BaCa₃H₄Mg₄P₄ [I4mm] by vdW-DF3-opt2 (remark: doubtful: it includes the strain energy of another functional's geometry) => mixing energy relative to BaMgPH and CaMgPH in the P4/nmm structure 13.17 meV atom⁻¹